Computed values

At the r2SCAN+rVV10 level, tantalum nitride (100) [Fm-3m] covered by vanadium(100) [Im-3m] shows a work of separation (WoS) of 5.57 J m⁻², a shortest nearest-neighbor distance across the interface of 1.92 angstrom and a V_CPD of 0.640 eV.